Calculated properties

Q: What does SCAN+rVV10 give for a neutral thallium vacancy defect (site 3 of 3) in Tl$_3$TiOF$_5$ in P1, #1 (30-atom cell, from the pure elements) (remark: doubtful: it includes the strain energy of another functional's geometry)?
A: The ΔE$_f$ is 3.0 eV.